ordered KI0.5Br0.5 in P4/mmm by r²SCAN → density 2.936 g/cm³, mean distance to the nearest neighbour 3.428 Å, lattice constant a 4.849 Å, lattice constant c 6.855 Å, mean distance from the K site to its 6 nearest neighbours 3.428 Å